Computed values

Within r2SCAN on r2SCAN+rVV10 geometries, a surface Hf atom (bonded to 6 O, and to F of the adsorbate; 1.8 Å below the adsorbate-free surface's top heavy atom) beside intact adsorbed XeF2 on hydroxyl-covered monoclinic HfO2(-111) with OH densities of 2.3 nm⁻² (terminal) and 2.3 nm⁻² (bridging) (adsorbate coverage of 0.76 per nm²) (remark: at best metastable, as a reacted form is lower) is found to have an atoms-in-molecules (AIM) charge on Hf in the ground state of 2.67 e and a q_Bader(Hf) with the core hole (hole charge included) of 2.82 e.
Within r²SCAN, substitutional F on the O site neighboring substitutional N on the O site in hafnium zirconium oxide (HfZrO4) in Pc (polar orthorhombic structure with alternately stacked Hf and Zr (001) planes, net charge 0, occupying the O positions bonded to 2 Zr (2.04–2.16 Å) + 1 Hf (2.13 Å) and to 2 Hf (2.12–2.24 Å) + 2 Zr (2.15–2.26 Å)) is found to have an atoms-in-molecules (AIM) charge of one hafnium atom 1.8 Å from the defect's center of 2.62 e, an atoms-in-molecules (AIM) charge of one zirconium atom 1.8 Å from the defect's center of 2.60 e, an atoms-in-molecules (AIM) charge of one oxygen atom 2.4 Å from the defect's center of -1.34 e, an atoms-in-molecules (AIM) charge of one zirconium atom 2.7 Å from the defect's center of 2.63 e, a mean Bader charge on 2 O atoms at 2.7 Å from the defect centre of -1.33 e and an atoms-in-molecules (AIM) charge of one oxygen atom 2.9 Å from the defect's center of -1.33 e.
A Hf atom (in Cl3Hf; bonded to 3 Cl, and to 3 O of the surface) of the adsorbed product of the step O-H* + HfCl4 → O-HfCl3* + HCl on hydroxylated monoclinic ZrO2 (-111) facet with 4.5 μ-OH groups per nm² (adsorbate coverage of 0.75 per nm²) was studied in r2SCAN on r2SCAN+rVV10 geometries (remark: the product may have lower forms), where its atoms-in-molecules (AIM) charge on Hf in the ground state equals 2.50 e, its q_Bader(Hf) with the core hole (hole charge included) equals 2.57 e and its Bader electron gain ΔN of the adsorbate in response to core ionization (overestimates the transferred charge) equals 0.50.
Within r2SCAN (VASP), Hf substituting for Ge at the (111) coherent twin boundary in Ge in Fd-3m (net charge 0 e) is found to have a Bader charge on Hf at the site closest to the fault plane of 1.5 e, a minimum Hf–Ge separation for the site nearest the fault plane of 2.592 angstrom, an off-center displacement of Hf at the site closest to the fault plane of 0.03 angstrom, a Bader charge of Hf far from the fault of 1.5 e, a distance from Hf to its nearest Ge neighbor in the bulk-like region far from the fault of 2.604 angstrom and an off-center displacement of Hf far from the fault of 0.00 angstrom.
Within r2SCAN+rVV10, an isolated Hf atom on suspended single-layer h-BN containing a hexavacancy whose 6 edge atoms are each passivated by one H (as adsorbed) is found to have a Hf Bader charge of 0.73 e, a m_Hirshfeld(Hf) of 0.10 Bohr magnetons, a M_tot of 0 Bohr magnetons, a closest Hf–H distance of 2.00 angstrom, a closest Hf–B distance of 2.29 angstrom and a closest Hf–N distance of 2.32 angstrom.
Within r²SCAN, cleavage fracture on a (111) plane decorated with Hf_Cu substitutional defects in Cu in Fm-3m (4.52 Hf atoms/nm² (1 per 4 primitive in-plane cells), charge-neutral supercell, cleavage plane between atomic layers 2.06 Å apart, Hf in the crystal prior to cleavage) is found to have a net Bader charge of hafnium of 1.46 e, a nearest Hf–Cu separation of 2.527 angstrom and an expansion perpendicular to the sheet of 0.26 angstrom.
Within r2SCAN on r2SCAN+rVV10 geometries, a Hf atom (bonded to 3 N and 5 C, and to O of the surface) of intact adsorbed HfCp(NMe2)3 on amorphous InGaZnO4 with 6.9 OH per nm² (coverage 0.86 per nm²) (remark: one small patch, and a learned potential made the glass; the surface is metastable, as it has a lower form) is found to have an atoms-in-molecules (AIM) charge on Hf in the ground state of 2.38 e, a q_Bader(Hf) with the core hole (hole charge included) of 2.34 e and a Bader electron gain ΔN of the adsorbate in response to core ionization (overestimates the transferred charge) of 0.19.
Within r2SCAN on r2SCAN+rVV10 geometries, a Hf atom (in Cl3Hf; bonded to 3 Cl, and to 2 O of the surface) of the adsorbed product of the step O-H* + HfCl4 → O-HfCl3* + HCl on OH/H-terminated AlN(10-10) (one OH on each top-layer Al, one H on each top-layer N) (adsorbate coverage of 1.08 per nm²) (remark: the surface is metastable, as it has a lower form; the product may have lower forms) is found to have an atoms-in-molecules (AIM) charge on Hf in the ground state of 2.45 e, a q_Bader(Hf) with the core hole (hole charge included) of 2.52 e and a Bader electron gain ΔN of the adsorbate in response to core ionization (overestimates the transferred charge) of 0.33.
A Hf atom (in C11H24HfN3; bonded to 3 N and 5 C, and to O of the surface) of reacted HfCp(NMe2)3 (turned into C11H24HfN3 (with H from the slab, on O)) on amorphous SiO2 with 4.1 OH groups/nm² (adsorbate coverage of 0.69 per nm²) was studied in r2SCAN on r2SCAN+rVV10 geometries (remark: one small patch, and a learned potential made the glass; the surface is metastable, as it has a lower form; other products may be lower), where its atoms-in-molecules (AIM) charge on Hf in the ground state equals 2.38 e, its q_Bader(Hf) with the core hole (hole charge included) equals 2.35 e and its Bader electron gain ΔN of the adsorbate in response to core ionization (overestimates the transferred charge) equals 0.17.
A Hf atom (bonded to 4 O at 1.94 to 2.14 Å and 1 Pt at 2.63 Å; 2.3 Å into the amorphous HfO2 from the electrode's outer plane) in a stack of a-HfO2 with Pt(111) top and bottom electrodes was studied in r²SCAN (remark: one small model of the interface; the stack has a lower, rebuilt form), where its hafnium net charge from Bader partitioning of the ground-state density equals 2.53 e and its on-site electron population difference, core-hole state minus ground state, in bands within ~1 eV of E_F equals 0.09.
A Hf atom (bonded to 4 Cl, and to 3 Rh of the surface) of intact adsorbed HfCl4 on clean Rh(111) surface (adsorbate coverage of 1.01 per nm²) was studied in r2SCAN on r2SCAN+rVV10 geometries, where its atoms-in-molecules (AIM) charge on Hf in the ground state equals 2.12 e, its q_Bader(Hf) with the core hole (hole charge included) equals 1.90 e and its Bader electron gain ΔN of the adsorbate in response to core ionization (overestimates the transferred charge) equals 1.02.
Within r2SCAN on r2SCAN+rVV10 geometries, a Hf atom (in Cl3Hf; bonded to 3 Cl, and to 3 O of the surface) of the adsorbed product of the step O-H* + HfCl4 → O-HfCl3* + HCl on OH-terminated Si(111) (one OH per surface Si atom) (adsorbate coverage of 0.87 per nm²) (remark: an idealized termination; the product may have lower forms) is found to have an atoms-in-molecules (AIM) charge on Hf in the ground state of 2.51 e.
Within r2SCAN on r2SCAN+rVV10 geometries, a Hf atom (in C4H12HfN2; bonded to 2 N, and to 3 O of the surface) of the adsorbed product of the step Hf(NMe2)3* → Hf(NMe2)2* + NMe2* (earlier: Hf(NMe2)4 dissociates at its bond to NMe2) on wurtzite (B4) ZnO with a bare (10-10) surface (adsorbate coverage of 0.75 per nm²) (remark: the product may have lower forms) is found to have an atoms-in-molecules (AIM) charge on Hf in the ground state of 2.53 e, a q_Bader(Hf) with the core hole (hole charge included) of 2.60 e and a Bader electron gain ΔN of the adsorbate in response to core ionization (overestimates the transferred charge) of 0.60.
Within r²SCAN, a vacancy of O next to a vacancy of O in HfSiO4 in I41/amd (charge 0, atom: Hf with 6 O at 2.10 to 2.30 Å, 2.2 Å from the defect) (remark: the vacancy's electrons may be shared out unevenly) is found to have a QTAIM atomic charge of Hf in the ground state of 2.46 e and a Bader charge difference Δq of Hf (defective minus pristine crystal) of -0.28 e.
Within r2SCAN on r2SCAN+rVV10 geometries, a Hf atom (in H2HfO2; bonded to 2 O, and to 3 O of the surface) of the adsorbed product of the step O-H* + O-Hf(OH)3* → (O)2Hf(OH)2* + H2O (earlier: HfCl4 binds at O-H and loses Cl as HCl, then H2O replaces the grafted group's Cl with OH, releasing HCl (three times)) on hydroxylated (0001) surface of α-Al2O3 with a bridging OH density of 15.3 nm⁻² (adsorbate coverage of 0.73 per nm²) (remark: the product may have lower forms) is found to have an atoms-in-molecules (AIM) charge on Hf in the ground state of 2.57 e, a q_Bader(Hf) with the core hole (hole charge included) of 2.74 e and a Bader electron gain ΔN of the adsorbate in response to core ionization (overestimates the transferred charge) of 0.49.
Within r²SCAN, a Hf atom (bonded to 7 O at 2.05 to 2.23 Å; 5.1 Å into the monoclinic HfO2(010) from the electrode's outer plane) in a stack of monoclinic HfO2(010) between Mo(110) electrodes (remark: one small model of the interface) is found to have a hafnium net charge from Bader partitioning of the ground-state density of 2.73 e.
Within r2SCAN on r2SCAN+rVV10 geometries, a Hf atom (bonded to 4 Cl and H) of intact adsorbed HfCl4 on Si0.5Ge0.5(100)-(2×1), with one H on each dimer atom (coverage 0.82 per nm²) (remark: one random arrangement of the alloy; less sure, as electrons probably drifted into a level that the hole pulls down) is found to have a q_Bader(Hf) with the core hole (hole charge included) of 2.27 e and a Bader electron gain ΔN of the adsorbate in response to core ionization (overestimates the transferred charge) of 0.24.
Hf adatom on free-standing 1H-MoS2 monolayer with a MoS_3 vacancy cut from the upper face, one Mo removed with three of its S neighbours (deposited from above, final relaxed position) was studied in r2SCAN+rVV10, where its Hf Bader charge equals 1.67 e, its m_Hirshfeld(Hf) equals 0.27 Bohr magnetons, its M_tot equals 2 Bohr magnetons, its closest Hf–S distance equals 2.41 angstrom and its closest Hf–Mo distance equals 3.02 angstrom.
Within r2SCAN+rVV10, one Hf adatom on defective free-standing monolayer 1T-PtSe2 (one Pt vacancy) (deposited from above, final relaxed position) (remark: the atom pulls one of the sheet's from its place) is found to have a Hf Bader charge of 2.10 e, a m_Hirshfeld(Hf) of 0.00 Bohr magnetons, a M_tot of 0 Bohr magnetons and a closest Hf–Se distance of 2.60 angstrom.
A Hf atom (bonded to 12 C) of intact adsorbed HfCp2Me2 on O-covered Mo(110) (0.50 ML, threefold sites, 2×1) (adsorbate coverage of 0.89 per nm²) was studied in r2SCAN on r2SCAN+rVV10 geometries (remark: at best metastable, as a reacted form is lower), where its atoms-in-molecules (AIM) charge on Hf in the ground state equals 2.10 e, its q_Bader(Hf) with the core hole (hole charge included) equals 1.80 e and its Bader electron gain ΔN of the adsorbate in response to core ionization (overestimates the transferred charge) equals 0.92.
Within r²SCAN, a Hf atom (bonded to 6 O at 2.07 to 2.21 Å and 1 W at 3.67 Å; 2.5 Å into the orthorhombic Hf0.5Zr0.5O2 from the electrode's outer plane that the polarization points towards) in a stack of orthorhombic Hf0.5Zr0.5O2 MIM structure with W(001) electrodes (remark: one small model of the interface) is found to have a hafnium net charge from Bader partitioning of the ground-state density of 2.59 e and an on-site electron population difference, core-hole state minus ground state, in bands within ~1 eV of E_F of 0.65.
Within r²SCAN, Hf substituting for Ta in amorphous TaN (mean across local environments, one per site) (remark: a learned potential made the glass) is found to have a Hf Bader charge of 1.92 e, a Bader atomic volume of Hf of 11.6 Å^3, a Hf magnetic moment of 0.0 Bohr magnetons and a distance between Hf and the closest atom of 2.09 angstrom.
A Hf atom (bonded to 7 O at 2.06 to 2.20 Å; 5.1 Å into the monoclinic HfO2(010) from the electrode's outer plane) in a stack of monoclinic HfO2(010) between W(110) electrodes was studied in r²SCAN (remark: one small model of the interface), where its hafnium net charge from Bader partitioning of the ground-state density equals 2.72 e.
Within r2SCAN+rVV10, one Hf atom on an ideal, vacancy-free InSe ML membrane (freestanding) (as adsorbed) (remark: the atom pulls one of the sheet's from its place) is found to have a Hf Bader charge of 1.60 e, a m_Hirshfeld(Hf) of 0.00 Bohr magnetons, a M_tot of 0 Bohr magnetons, a closest Hf–Se distance of 2.41 angstrom and a closest Hf–In distance of 2.85 angstrom.